| compound | symmetry | method | result |
|---|---|---|---|
| Pd8Se | I4/mmm | r2SCAN+rVV10 | ratio of the second-greatest to the greatest of the three principal plasma energies 0.88; share of sunlight that a flat surface absorbs 26 %; transmittance of daylight through a film 10 nm thick 22 %; plasmonic quality −ε1/ε2 at 633 nm 0.90; reflectance at 633 nm 73 %; contrast of the reflectance between polarisations at 633 nm 2 points |
| MoTi3 | Cmcm | r2SCAN | ratio of the second-greatest to the greatest of the three principal plasma energies 1; share of sunlight that a flat surface absorbs 37 %; transmittance of daylight through a film 10 nm thick 25 %; plasmonic quality −ε1/ε2 at 633 nm 0.16; reflectance at 633 nm 57 %; contrast of the reflectance between polarisations at 633 nm 5 points |
| V5SiB2 | I4/mcm | r2SCAN | ratio of the second-greatest to the greatest of the three principal plasma energies 0.90; share of sunlight that a flat surface absorbs 44 %; transmittance of daylight through a film 10 nm thick 22 %; plasmonic quality −ε1/ε2 at 350 nm 0.00; reflectance at 350 nm 49 %; contrast of the reflectance between polarisations at 350 nm 3 points |
| In2Sr3 | I4/mmm | r2SCAN+rVV10 | ratio of the second-greatest to the greatest of the three principal plasma energies 1; share of sunlight that a flat surface absorbs 36 %; transmittance of daylight through a film 10 nm thick 48 %; plasmonic quality −ε1/ε2 at 633 nm 0.98; reflectance at 633 nm 66 %; contrast of the reflectance between polarisations at 633 nm 4 points |